First-principles data

We ran rev-vdW-DF2 on the band of the O-H stretch of weakly hydrogen-bonded OH bonded to Si (the lower in wavenumber of 2 such; one mode per cell) at the reacting site before the step O-H* + InMe3 → O-InMe2* + CH4 on (101)-oriented alpha-cristobalite SiO₂ with 4.9 Q3 Si-OH surface sites per nm² (slab model with a cell area of 1.6 nm²) and found that its average length of the stretching bonds is 0.981 angstrom.
We ran PBEsol on the band of the antisymmetric N-H stretch of weakly hydrogen-bonded NH2 bonded to Si (one mode per cell) at the reacting site after the step N-H* + HfCl4 → N-HfCl3* + HCl on a-Si₃N₄ surface model with NH₂ and NH terminations (areal densities of 4.3 and 4.3 nm⁻², respectively) (slab model with a cell area of 1.2 nm²) (remark: one small patch, and a learned potential made the glass; the product may have lower forms) and found that its average length of the stretching bonds is 1.023 angstrom.